RPBE at r²SCAN's lattice predicts that the Vac_O-Si_Hf complex in ferroelectric orthorhombic hafnium(IV) oxide (charge 0, at a 3-fold site of O, C1 symmetry, atom: the defect's Si, with 3 O as neighbours) has a single-atom (Einstein) wavenumber (stiffest axis, with all other atoms held) of 432 cm-1.